| Crystal | Case | Theory | Remark | Result |
|---|---|---|---|---|
| fluorinated bixbyite Y<sub>2</sub>O<sub>3</sub>(111) with a bridging fluorine density of 3.1 × 10¹⁴ cm⁻² | surface Y atom (bonded to 4 O and 2 F; 1.0 Å below the surface's top heavy atom; one of 3 alike) | r²SCAN+rVV10 | - | shortest bond length Y-O 2.14 Å; longest bond length Y-O 2.36 Å; shortest bond length Y-F 2.33 Å; longest bond length Y-F 2.43 Å |
| SiO<sub>2</sub>(101) (α-cristobalite, single SiOH: 4.9 nm⁻²) | Y atom (in Cl3H2HfO2Y; bonded to 2 O, and to 4 O of the surface) of the adsorbed product of the step Y-O-H* + HfCl4 → Y-O-HfCl3* + HCl (earlier: YCp3 binds at O-H and loses Cp as CpH, then H2O replaces the grafted group's Cp with OH, releasing CpH (twice)), coverage 0.61 × 10¹⁴ cm⁻² | r²SCAN+rVV10 | one OH had gained or lost an atom beforehand, which the equation doesn't show; the product may have lower forms | shortest bond length Y-O 2.17 Å; longest bond length Y-O 2.41 Å; shortest bond length Y-O (to the surface) 2.10 Å; longest bond length Y-O (to the surface) 2.70 Å; height above the adsorbate-free surface's top heavy atom 0.7 Å |